First-principles data

[rev-vdW-DF2] Al(CH3)2ClF* decomposition to Al(CH3)ClF* + CH3* on an Al-terminated γ-TiAl(110) slab: Al-C distance in the transition state (breaking bond) = 2.27 Å, magnitude of the transition state's imaginary frequency (rigid slab) = 30 cm-1, net Bader charge on the adsorbate in the transition state = -1.12 e, zero-point correction to the forward barrier = 0.00 eV